First-principles data

Formula  Symmetry  Case  Method  Remark  Change in the work of rigid separation from the pure host value, per bismuth atom [eV]  Maximum traction under rigid separation (estimated at the r2SCAN peak-traction opening) [GPa]  Relative shift of the maximum traction from the pure-crystal value, estimated at the opening of maximum traction in r2SCAN [%]
Rh  Fm-3m  (111) cleavage with Bi replacing Rh atoms at the fracture plane, Bi areal density 4.0 nm⁻², i.e. 1 per 4 in-plane primitive cells, uncharged cell, interlayer spacing 2.19 Å at the cut  PBEsol on rescaled r2SCAN geometries  not checked against measurements  -1.84  28.5  -24.7